DFT results

Task: estimate the DFT (LDA) result for tetragonal BiLi3Se4 in I-42m.
Answer: average volume per atom 24.3 Å^3/atom

Task: estimate the r²SCAN+D3(BJ) result for monoclinic Nb2PdS6 in C2/m.
Answer: average volume per atom 19.3 Å^3/atom

Task: estimate the hybrid DFT (HSE06) result for orthorhombic ordered Cd0.6Hg0.4Se in Imm2.
Answer: average volume per atom 29.2 Å^3/atom

Q: What does MACE-MPA-0 (machine-learned potential) give for rhombohedral Cd2Pb2SSe3 in R3m?
A: The average volume per atom is 33.6 Å^3/atom.